{"formula": "SnSi2", "sg": "I41/amd", "case": "(100) surface, 4.1 Å film, hydrogen-capped", "xc": "PBEsol", "E_vac − E_CBM [eV]": 3.5}
{"formula": "Ge2N2O", "sg": "Cmc21", "case": "(0 1 0)-oriented surface, 11.6 Å film", "xc": "PBE", "E_vac − E_CBM [eV]": 4.8}
{"formula": "ordered In0.25Ga0.75P", "sg": "Cm", "case": "(0 1 0)-oriented surface, 9.8 Å film", "xc": "PBE+D3(BJ)", "E_vac − E_CBM [eV]": 4.3}
{"formula": "ScAlN2", "sg": "R-3m", "case": "(11-20) surface, 9.1 Å film", "xc": "PBEsol", "E_vac − E_CBM [eV]": 3.0}
{"formula": "ordered Sn0.5Ge0.5S0.25Se0.75", "sg": "Pm", "case": "two-dimensional (2D) nanosheet, 2 layers", "xc": "HSE06@PBE", "remark": "doubtful", "E_vac − E_CBM [eV]": 3.8}
{"formula": "ordered In0.5Ga0.25Al0.25Sb", "sg": "P3m1", "case": "(11-20)-oriented surface, 6.7 Å film", "xc": "LDA", "E_vac − E_CBM [eV]": 4.5}
{"formula": "paralaurionite (HPbOCl)", "case": "two-dimensional (2D) nanosheet, 1 layer", "xc": "PBE0@PBE", "E_vac − E_CBM [eV]": 1.9}
{"formula": "HfO2", "case": "(100)-oriented film, about 10 Å thick, with Se for the outermost O", "xc": "HSE06@PBE", "E_vac − E_CBM [eV]": 4.3}
{"formula": "rutile TiO2", "sg": "P42/mnm", "case": "(110) surface, 6.5 Å film", "xc": "PBEsol+U", "E_vac − E_CBM [eV]": 4.7, "experiment": "TiO2 (rutile, P42/mnm): electron affinity 4 eV (single crystal, derived from Au barrier height, assuming effective mass 9 m0, Au Schottky barrier)"}
{"formula": "BaCO3", "sg": "Pnma", "case": "(0 0 1)-oriented surface, 17.7 Å film", "xc": "PBE", "E_vac − E_CBM [eV]": 0.8}
{"formula": "ordered Sc0.75Al0.25N", "sg": "R-3m", "case": "(11-20)-oriented surface, 7.8 Å film", "xc": "PBE", "E_vac − E_CBM [eV]": 3.1}
{"formula": "RuTe2", "case": "(010)-oriented film, about 13 Å thick, with S for the outermost Te", "xc": "PBE", "E_vac − E_CBM [eV]": 4.7}
{"formula": "Pb3SSe2", "sg": "Immm", "case": "(001) surface, 12.8 Å film", "xc": "HSE06", "E_vac − E_CBM [eV]": 3.5}
{"formula": "LiSbO2", "sg": "P4mm", "case": "two-dimensional (2D) nanosheet, 4 layers", "xc": "r²SCAN+rVV10", "remark": "doubtful", "E_vac − E_CBM [eV]": 3.3}
{"formula": "ZrSSe", "sg": "R3m", "case": "sheet, 3 layers", "xc": "r2SCAN", "remark": "doubtful", "E_vac − E_CBM [eV]": 6.1}
{"formula": "ordered Hf0.5Ti0.5S2", "sg": "P2/m", "case": "two-dimensional (2D) nanosheet, 1 layer", "xc": "LDA", "E_vac − E_CBM [eV]": 5.9}